Calculated properties

Calculations on NbV3 (P4/nmm, no. 129) with GGA-PBEsol (remark: without LO-TO splitting) yield a highest-frequency Γ mode without LO–TO splitting of 272 cm⁻¹.

Calculations on VAg3 (I4/mmm, no. 139) with GGA-PBEsol (remark: not the ground state; without LO-TO splitting) yield a highest-frequency Γ mode without LO–TO splitting of 204 cm⁻¹.

With SevenNet-0 (machine-learned potential), we obtain for CoRuAgCu (Pmm2, no. 25) (remark: without LO-TO splitting) a highest-frequency Γ mode without LO–TO splitting of 217 cm⁻¹.

Calculations on FePd3Ni4 (I4/mmm, no. 139) with r²SCAN (remark: without LO-TO splitting) yield a highest-frequency Γ mode without LO–TO splitting of 263 cm⁻¹.

Calculations on CeCu2Si2 (I4/mmm) with GGA-PBEsol (remark: without LO-TO splitting) yield a highest-frequency Γ mode without LO–TO splitting of 438 cm⁻¹.

Calculations on KNaAl2Ge2 (P4mm) (at 6 GPa) with PET-OMAD-S (machine-learned potential) (remark: without LO-TO splitting) yield a highest-frequency Γ mode without LO–TO splitting of 352 cm⁻¹.

Calculations on C6H3F5O3Se (P-1, no. 2) with r2SCAN+D3(BJ) (remark: without LO-TO splitting) yield a highest-frequency Γ mode without LO–TO splitting of 3406 cm⁻¹.

Calculations on MnCo4Al2Cd (Pmmm, no. 47) with PET-OMat-S (machine-learned potential) (remark: without LO-TO splitting) yield a highest-frequency Γ mode without LO–TO splitting of 326 cm⁻¹.